DFT results

DFT-HSE06 run on Cu2O8Pt3 [P-1] finished: calculated least direct gap = 2.40 eV, calculated band gap with spin-orbit coupling = 2.27 eV
DFT-HSE06 run on K4SrSi3O9 [Ama2] finished: calculated least direct gap = 6.00 eV, calculated band gap with spin-orbit coupling = 5.97 eV
DFT-HSE06 run on K2TbDySe4 [P2/m] (remark: 4f levels left out) finished: calculated least direct gap = 2.69 eV
DFT-HSE06 run on AlAsTe [P213] finished: calculated least direct gap = 1.69 eV, calculated band gap with spin-orbit coupling = 0.87 eV, calculated least direct gap with spin-orbit coupling = 1.65 eV
DFT-HSE06 run on Br8Mn7O18Sb10 [P-1] finished: calculated least direct gap = 3.07 eV, calculated band gap with spin-orbit coupling = 3.04 eV
r2SCAN+U+rVV10 run on FFeI6Na4 [F-43m] finished: calculated least direct gap = 1.07 eV, calculated band gap with spin-orbit coupling = 0.88 eV
DFT-HSE06 run on CaMnO6RuSr [P21] finished: calculated least direct gap = 0.85 eV
DFT-HSE06 run on CaF6MnRb2 [Fm-3m] finished: calculated least direct gap = 5.41 eV